DFT results

At the ωB97X-D3(BJ) level, the gas-phase abstraction Ti(CH3)Cl3 + CH3 → Ti(CH2)Cl3 + CH4 shows a q_Hirshfeld(Ti) in product 1 of 0.43 e, a new C–H bond length in the second product of 1.10 Å, a Mayer bond index for the C-H bond formed in the second product of 1.00 and a Hirshfeld atomic charge of C in the second reaction product of -0.17 e.
According to ωB97X-D3(BJ), gas-phase abstraction from TiCl4 by GeH3 to form TiCl3 and GeH3Cl has a q_Hirshfeld(Ti) in product 1 of 0.49 e, a new Ge–Cl bond length in the second product of 2.15 Å, a Mayer bond index for the Ge-Cl bond formed in the second product of 1.01 and a Hirshfeld atomic charge of Ge in the second reaction product of 0.33 e.